Simulation summary

PBEsol ΔSCF gives SrSiN₂ (space group P2₁/c) a Stokes shift of Ce(III) luminescence of 0.56 eV.
r2SCAN+U ΔSCF gives GdLaSiO₅ (space group P2₁/c) a Stokes shift of Ce(III) luminescence of 0.63 eV.
r2SCAN+U ΔSCF predicts that La7Gd9Si8O40 (space group P1) (site: La1) has a Stokes shift of Ce(III) luminescence of 0.59 eV.
r2SCAN+U ΔSCF predicts that MgLaSiO₄F (space group C2/c) has a Stokes shift of Ce(III) luminescence of 0.37 eV.